With AM05, we obtain for face-centered cubic Au a bulk modulus B of 173 GPa. In the lab, it shows a bulk modulus of 173.2 GPa (300 K).
With PET-OMat-S (machine-learned potential), we obtain for Ta$_2$TiVB$_4$ (space group No. 10) a bulk modulus B of 218 GPa.
Calculations on LaYAlScO$_6$ (space group No. 146) with DFT-PBE yield a bulk modulus B of 122 GPa.
Calculations on Na4SbNbAs4 (space group I222) with DFT-PBE yield a bulk modulus B of 23 GPa.
With MACE-MPA-0 (machine-learned potential), we obtain for ordered Hg$_{0.5}$Zn$_{0.5}$CO$_3$ (space group No. 148) a bulk modulus B of 100 GPa.
Calculations on Fe$_2$Co$_3$Ni$_3$ (space group No. 69) with EAM (force field) yield a bulk modulus B of 161 GPa.
With MACE-MPA-0 (machine-learned potential), we obtain for HfTaSi$_4$ (space group No. 13) a bulk modulus B of 184 GPa.
With MEAM (force field), we obtain for MnFe4Co3 (space group Cmm2) a bulk modulus B of 191 GPa.